vacancy-ordered double perovskite Cs2MoCl6 (Fm-3m, No. 225) | GGA-PBE | density of electronic states g(E) within roughly 0.2 eV on either side of the Fermi level 0.764 states/eV per atom | spin polarisation in the vicinity of the Fermi level 100 % | Voigt–Reuss–Hill shear modulus 3.64 GPa | Young's modulus (Voigt–Reuss–Hill average) 9.60 GPa | elastic stiffness coefficient c11 11.85 GPa | elastic stiffness coefficient c12 7.37 GPa